First-principles data

Crystal	Symmetry	System	Method	Remark	Electron effective mass [mₑ]
Al2S2Se	I41md	-	r²SCAN	-	0.40
Mo4S2Se5Te	Pm	-	r²SCAN+rVV10	doubtful	0.69
CrCs4Te4	I-42m	-	BEEF-vdW	doubtful	1.68
CdCl2-type magnesium chloride	-	atomically thin sheet, 4-layer-thick film	PBEsol+D3	-	0.35
Bi2Li4Sr	R-3m	-	GGA-PBEsol	-	0.32
CaCd3O2S2	Pmm2	-	MVS	-	0.21
Ga2SSe	Pm	atomically thin sheet, 1L	TASK	doubtful	0.62
Rb2Se2Te	Cmc21	-	GGA-PBEsol	-	0.57
AgCl2CoCs2I4	C2/m	-	HSE	doubtful	1.54
Cd2CsLi2RbTe4	C222	-	GGA-PBEsol	-	0.16
Pb4STeSe2	P21/m	-	r²SCAN	doubtful	0.16
AgCd2Cu3Si2Te8	C2	-	GGA-PBEsol	-	0.05
Br4Cl2PdTl2	I4/mmm	-	mTASK	-	0.78
TiSnO4	I41md	-	revTPSS	-	0.96
Mg3Cd3SSe5	Cm	-	PBEsol+D3(BJ)	-	0.15
Cs2F5MoO	I4mm	-	GGA-PBEsol	-	4.91
AsGa8N2P3Sb2	C2	-	GGA-PBEsol	-	0.07
Pt3Se10Zr2	C2/m	atomically thin sheet, 1L	rVV10	-	0.39
Hf3PtSe8	C2/m	-	HISS	-	0.44
ZrOTe	P4/nmm	-	r²SCAN+D3(BJ)	-	1.03
HRhS2	Pmn21	atomically thin sheet, 1L	LDA	doubtful	0.16
KRbReBr6	F-43m	-	r²SCAN	not the ground state; doubtful	1.40
Ca2SnTe3	Immm	-	GGA-PBEsol	-	0.12
MoSSe	R3m	atomically thin sheet, 2-layer-thick film	r²SCAN+D3(BJ)+SOC	-	0.48